Simulation summary

| Crystal | Symmetry | Functional | Heat of formation [eV atom⁻¹] |
|---|---|---|---|
| DyCo3Ga2 | P6/mmm | DFT (r2SCAN) | -0.33 |